Bi$_4$Te$_3$S$_3$, nanosheet / PET-OMat-S (machine-learned potential) / energy of mixing from Bi2Te3 and Bi2S3 as such sheets 35.83 meV/atom
Bi$_4$TeS$_5$, nanosheet / PBE+D3(BJ) (remark: doubtful: it includes the strain energy of another functional's geometry) / energy of mixing from Bi2Te3 and Bi2S3 as such sheets 47.65 meV/atom